Task: estimate the ωB97M-V/SMD//B3LYP-D4 result for the first intermediate in the aqueous cleavage of the Ge-Ge bond of Ge(GeH3)(OH)F-GeH3 (a cluster model of germanium) by HF2⁻ (3 further explicit waters, etchant at 1 mol/L, associative path; at this point: adduct).
Answer: Ge–Ge(leaving group) Wiberg bond index 0.93, IAO atomic charge at the Ge centre 0.99 e and charge of the departing Ge atom in the intrinsic atomic orbital basis 0.26 e

Q: What does ωB97M-V/SMD//B3LYP-D4 give for the first intermediate in the aqueous cleavage of the Ge-Ge bond of GeH(OH)2-GeH3 (a cluster model of germanium) by NH2O⁻ (3 further explicit waters, etchant at 1 mol/L, associative path; at this point: adduct)?
A: The Ge–Ge(leaving group) Wiberg bond index is 0.92, the IAO atomic charge at the Ge centre is 1.03 e and the charge of the departing Ge atom in the intrinsic atomic orbital basis is 0.21 e.

Task: estimate the ωB97M-V/SMD//B3LYP-D4 result for the first transition state in the aqueous oxidation of the Ge-Ge bond of GeH(GeH3)(OH)-GeH3 (a cluster model of germanium) by peracetic acid with HF (3 further explicit waters, etchant at 1 mol/L, its parts already together, multistep oxidation; at this point: Ge-O forms and H transfer) (remark: the vibrations don't confirm a saddle).
Answer: Ge–Ge(leaving group) Wiberg bond index 0.97, IAO atomic charge at the Ge centre 0.52 e and charge of the departing Ge atom in the intrinsic atomic orbital basis 0.29 e